Compound & Symmetry & System & Functional & Distance between Br and its nearest neighbor B in the -1 charge state [angstrom] & off-centre displacement of the Br atom at charge -1 [angstrom] & Distance between Br and its nearest neighbor B in the -2 charge state [angstrom] & off-centre displacement of the Br atom at charge -2 [angstrom] \\
\hline
BN (boron nitride) & F$\bar{4}$3m & substitutional Br on the N site (Br$_{N}$) & DD-RSH-CAM & 1.85 & 0.04 & 1.85 & 0.04 \\